DFT results

C2 V1 Zr1 (R-3m) / r²SCAN / enthalpy of formation -0.66 eV/atom